DFT results

Compound & Space group & experimental value & Functional & Formation enthalpy [eV atom⁻¹] \\
\hline
Ag2ZnSnS3 & Pm & - & r2SCAN+rVV10 & -0.45 \\
MgGeO₃ (magnesium metagermanate) & #20 & MgGeO3 (phase not stated): formation enthalpy = -1208.3 kJ/mol (298 K) & r2SCAN meta-GGA & -2.22 \\
CeFeAl₃Si & #11 & - & r2SCAN meta-GGA & -0.34 \\
MnTcO₃ & #161 & - & HSE06 hybrid DFT & -1.72 \\
Mo₃As₅ & #187 & - & r2SCAN+rVV10 & -0.08 \\
Ni₃MnO₆ & #146 & - & r2SCAN+U & -1.30 \\
YCu3O3 & Pnna & - & HSE06 hybrid DFT & -1.62 \\
Y₂Cu₃As₄ & #129 & - & r2SCAN+rVV10 & -0.79 \\
Mg₃TiPd₄SbTe₃ & #215 & - & r2SCAN meta-GGA & -0.67 \\
LaSc3InN5 & P4mm & - & r2SCAN meta-GGA & -1.29 \\
ZrGe₃ & #51 & - & r2SCAN meta-GGA & -0.34 \\
K₂Ba₂SCl₄ & #8 & - & r2SCAN meta-GGA & -2.50 \\
Ba2Ge2Bi & Pmc21 & - & r2SCAN meta-GGA & -0.81 \\
Zr₆SnSi₂ & #11 & - & r2SCAN meta-GGA & -0.68 \\
Mn3CoSb5 & Cmc21 & - & r2SCAN+rVV10 & -0.13 \\
InAlSn3N4 & Pm & - & r2SCAN+rVV10 & -0.34 \\